LDA run on CsK2I2Br [Cmmm] (remark: doubtful: it includes the strain energy of another functional's geometry) finished: mixing enthalpy with respect to I4/mmm CsK2Br3 and I4/mmm CsK2I3 = 23.59 meV/atom